Calculated properties

| Crystal | Space group | Case | Method | Remark | Result |
|---|---|---|---|---|---|
| Zr2Co | I4/mcm | - | HSE06 | - | wavenumber of the lowest-lying optical phonon at the Brillouin zone centre (negative if imaginary) 94.06 cm^-1 |
| TiNb2B4 | Immm | - | PBEsol | - | wavenumber of the lowest-lying optical phonon at the Brillouin zone centre (negative if imaginary) 203.3 cm^-1; electron-phonon coupling parameter 0.185; electronic mean free path ℓ at 300 K 21.16 nm |
| NbPt | P4/mmm | using the NbRh cell parameters | HISS | - | wavenumber of the lowest-lying optical phonon at the Brillouin zone centre (negative if imaginary) 174.8 cm^-1 |
| orthorhombic MgSiN2 | Pna21 | +2.4% uniaxial strain along [100] | PBEsol | - | wavenumber of the lowest-lying optical phonon at the Brillouin zone centre (negative if imaginary) 206.2 cm^-1; orientationally averaged electronic relative permittivity εr,∞ 4.430; mean long-wavelength refractive index 2.105 |
| K2Li2PtO4 | C2/m | +1% uniaxial deformation along [001], cell otherwise fixed | r²SCAN | - | wavenumber of the lowest-lying optical phonon at the Brillouin zone centre (negative if imaginary) 88.06 cm^-1 |
| 3R-NbSe2 | R3m | uniaxial strain ε = -1% along [11-20] | r2SCAN+D3(BJ) | - | wavenumber of the lowest-lying optical phonon at the Brillouin zone centre (negative if imaginary) 134.7 cm^-1 |
| L10 FePt | P4/mmm | under 3 GPa pressure | LDA | - | wavenumber of the lowest-lying optical phonon at the Brillouin zone centre (negative if imaginary) 174.8 cm^-1 |
| GaAl4PSb4 | R3m | +3% biaxial strain in the (0001) plane | PBEsol | - | wavenumber of the lowest-lying optical phonon at the Brillouin zone centre (negative if imaginary) 36.53 cm^-1 |
| KSiO2H | Cmcm | - | PBEsol | - | wavenumber of the lowest-lying optical phonon at the Brillouin zone centre (negative if imaginary) -33.58 cm^-1; orientationally averaged electronic relative permittivity εr,∞ 1.950; mean long-wavelength refractive index 1.396 |
| Ta3Cr2 | I4/mmm | - | HSE06 | - | wavenumber of the lowest-lying optical phonon at the Brillouin zone centre (negative if imaginary) -68.04 cm^-1 |
| Fe2PtPd | P4/mmm | - | HISS | doubtful: it relaxed to a cell whose proportions differ from the given one's by over 8% | wavenumber of the lowest-lying optical phonon at the Brillouin zone centre (negative if imaginary) 133.1 cm^-1 |
| LaPtP | P63/mmc | - | SevenNet-0 (machine-learned potential) | - | wavenumber of the lowest-lying optical phonon at the Brillouin zone centre (negative if imaginary) 53.23 cm^-1 |
| ordered In0.25Ga0.5Al0.25As | R3m | using the InGa2AlP4 cell parameters | PBEsol | - | wavenumber of the lowest-lying optical phonon at the Brillouin zone centre (negative if imaginary) 27.87 cm^-1 |
| YGa4BN6 | P3m1 | - | PBEsol | - | wavenumber of the lowest-lying optical phonon at the Brillouin zone centre (negative if imaginary) -202.7 cm^-1; orientationally averaged electronic relative permittivity εr,∞ 6.552; mean long-wavelength refractive index 2.560; ne − no -0.130 |
| SrCa2Al | P4mm | - | HSE06 | - | wavenumber of the lowest-lying optical phonon at the Brillouin zone centre (negative if imaginary) 85.74 cm^-1 |
| LaFClI | R3m | +1.5% equibiaxial strain in (0001) | HSE06+D3 | - | wavenumber of the lowest-lying optical phonon at the Brillouin zone centre (negative if imaginary) 76.52 cm^-1 |